r2SCAN+rVV10 predicts that a single Zr adatom on clean MgO(100) (remark: functionals disagree on its spin) has an adatom–O bond length (shortest) at the most stable site of 1.95 angstrom, an adatom z coordinate at its ground-state site, with the clean surface's topmost atom at z = 0 of 2.24 angstrom, a Bader charge at the lowest-energy site of 0.00 e and a magnitude of the adatom's Hirshfeld magnetic moment (spin only) at the lowest-energy site of 0.00 μ_B.
r2SCAN+rVV10 gives a single Ni_ad on TiN(111) + 1 ML O (adlayer at the next N lattice positions) (remark: an idealized termination) a shortest distance to an O atom at the transition state of the lowest-barrier hop of 1.96 angstrom, an adatom z coordinate at the saddle point of the easiest hop, with the clean surface's topmost atom at z = 0 of 1.19 angstrom, a net atomic charge from Bader analysis at the saddle of the easiest hop of 0.90 e and an adatom local spin magnetic moment, magnitude, by Hirshfeld analysis at the saddle of the minimum-barrier hop of 1.04 μ_B.